Computed values

Sc2HfZn2 (Cmcm); DFT-r2SCAN; ε<sub>2</sub>^inter(3 eV): 13; ε<sub>2</sub>^inter(5 eV): 6.8
Ca6InSi2 (Immm); DFT-r2SCAN; calculated energy band gap: 0.00 eV